Calculated properties

a-InGaZnO (In:Ga:Zn = 2:1:3), O atom (bonded to 1 In and 3 Zn; to 1 In and 2 Zn without the defect; 3.00 Å from the defect) at an O vacancy holding two H (charge 0; as two H on metals; the missing O was bonded to 1 Ga and 3 Zn; nearest metals Zn at 1.9 Å, Zn at 2.0 Å, Zn at 2.5 Å, Ga at 3.2 Å and Zn at 3.3 Å) by HSE06 on r2SCAN geometries (remark: such values missed their lab check; a learned potential made the glass) => ¹⁷O quadrupole coupling constant (C_Q) 4.17 MHz